First-principles data

* tetragonal ordered Mg0.5Cd0.5SiAs2(001) slab in #82, terminated by half a layer of As, with MgSi beneath, from the bulk band edges: hybrid DFT (HSE06) electron affinity 3.85 eV
* orthorhombic LaMgB3O7(110) slab in #67, terminated by half a layer of BO, with O beneath, from the bulk band edges: DFT (r2SCAN) electron affinity 3.16 eV
* CeRu4P12 in Im-3, (211) surface, ending in P over P, P, P and Ru2P2, from the bulk band edges: DFT (r2SCAN) electron affinity 5.04 eV
* monoclinic Ca2AlMoO6(10-1) slab in #14, terminated by 2 O, with O beneath, from the bulk band edges: r2SCAN+U electron affinity 3.87 eV